Computed values

1. Al4 As5 Ga1 (100) in I4̄m2, t_film = 8.0 Å: HSE06 surface energy per unit area 0.78 J m-2
2. Ca1 Ga5 Pd1 Pt1 (100) in Imm2, t_film = 9.8 Å: PBEsol surface energy per unit area 1.07 J m-2
3. Ag6 Au5 Ga1 (001) in Immm, t_film = 11.9 Å: MACE-MPA-0 (machine-learned potential) surface energy per unit area 0.79 J m-2
4. La1 Si1 Zn1 (112̄0) in P6₃/mmc, t_film = 8.3 Å: HSE12s (remark: doubtful: it includes the strain energy of another functional's geometry) surface energy per unit area 1.34 J m-2
5. Cu1 S1 Sb1 (010) in Pnma, t_film = 5.9 Å: PBEsol surface energy per unit area 0.37 J m-2
6. zircon-type LuVO₄ (100) in I4₁/amd, t_film = 10.5 Å: PBEsol surface energy per unit area 0.60 J m-2
7. Ga2 S1 Te2 (100) in Imm2, t_film = 8.2 Å: PET-OMAD-S (machine-learned potential) surface energy per unit area 0.34 J m-2
8. Pt1 Y5 Zn4 (101) in P4/mmm, t_film = 6.9 Å: r²SCAN surface energy per unit area 1.31 J m-2
9. Al1 K1 S2 (001) in C2/c, t_film = 7.6 Å: MS-PBEl (remark: doubtful: it includes the strain energy of another functional's geometry) surface energy per unit area 0.49 J m-2
10. Cu3 Ni1 Sc4 (110) in P4/mmm, t_film = 9.0 Å: HISS (remark: doubtful: it includes the strain energy of another functional's geometry) surface energy per unit area 1.35 J m-2
11. Au1 Ta1 (101) in P4/mmm, t_film = 11.8 Å: r2SCAN+D3(BJ) surface energy per unit area 2.30 J m-2
12. Ba4GeBr4 in C2/m, (010) surface, 9.5 Å film: PBEsol surface energy per unit area 0.39 J m-2
13. Cu1 Nb1 Ru2 Ta2 (110) in P4mm, t_film = 6.4 Å: HSE12s (remark: doubtful: it includes the strain energy of another functional's geometry) surface energy per unit area 2.35 J m-2
14. Al1 Si2 Zr2 (100) in Immm, t_film = 7.7 Å: HSE06 (remark: doubtful: it includes the strain energy of another functional's geometry) surface energy per unit area 1.88 J m-2
15. Al2 Cu1 Ru3 (112̄0) in P3̄m1, t_film = 6.3 Å: WC (remark: doubtful: it includes the strain energy of another functional's geometry) surface energy per unit area 2.56 J m-2
16. Au1 Ba1 Ge1 In2 (100) in I4mm, t_film = 9.3 Å: LDA surface energy per unit area 0.81 J m-2